Computed values

## O vacancy with added N near the amorphous SiO₂/amorphous InGaZnO₄ interface, at a depth of 6.4 Å in amorphous InGaZnO₄ from interface 1
r2SCAN meta-GGA results
remark: one site in one model; shallow levels aren't counted; the defect moves or rebonds away from this site; includes a wider rearrangement of the stack; a more oxidized form may be more stable
stable charge with the Fermi level at the VBM of amorphous InGaZnO4: 5 e